Simulation summary

With r²SCAN, we obtain for the (110) surface of IrNiGe2 in Pmc21 (9.1 Å film) a density of states within about 0.2 eV of the Fermi level of 0.450 states/eV per atom.
Calculations on the (0001) facet of Sn<sub>2</sub>V in P6<sub>4</sub>22 (12.1 Å film) with GGA-PBEsol (remark: doubtful) yield a density of states within about 0.2 eV of the Fermi level of 0.885 states/eV per atom, a spin polarisation near the Fermi level of 10.36 % and a largest spin moment on one atom of 2.245 μB.
With HSE, we obtain for a (001) surface slab of Rh<sub>2</sub>B (about 8 Å thick, with Au for the outermost Rh) a density of states within about 0.2 eV of the Fermi level of 0.336 states/eV per atom.
With LDA, we obtain for a free-standing 2D crystal of 1T-TiSSe in P3m1 (2 layers) (remark: doubtful: the k-mesh, or the interpolation on it, may be too coarse) a density of states within about 0.2 eV of the Fermi level of 0.278 states/eV per atom.